Computed values

Formula  Space group  Case  Method  Remark  Result
Ba2Ga2O5  Pbca  compare: mixture  LDA  -  theoretical LDA band gap 3.13 eV
NiIrCl6  C2  -  r²SCAN+rVV10  -  largest atom-resolved magnetic moment 1.50 μB; Js 0.07 T; magnetic energy difference ΔE = E_other − EFM (lowest-energy other order) 8 meV per magnetic atom
beta-MgPd₃  -  (111) facet  RPBE  on (111), next to Pd, at a higher saddle than the lowest, with the bond at 1.36 Å  ETS for O₂ dissociation in RPBE -0.38 eV
Ba4PdO6  R-3c  -  r²SCAN  -  crystallographic density Dx 6.51 g/cm^3; energy relative to competing phases -12 meV per atom; E_coh 4.98 eV/atom